{"compound": "amorphous InGaZnO4 of low density (4.75 g/cm³)", "system": "O atom (bonded to 1 In, 1 Ga and 1 Zn; 3.09 Å from the defect) at interstitial H (charge -1; as a hydroxyl; nearest metals Zn at 2.4 Å, In at 2.7 Å, Ga at 3.0 Å, Zn at 3.4 Å and Zn at 4.0 Å)", "method": "LAK on r2SCAN geometries", "remark": "such values missed their lab check; a learned potential made the glass; metals trap two of the electrons, and in HSE06 such forms are almost never as stable as charge +1; includes a lasting rearrangement of the glass; the sign means little, as η is near 1", "¹⁷O quadrupolar coupling constant C_Q [MHz]": 5.06}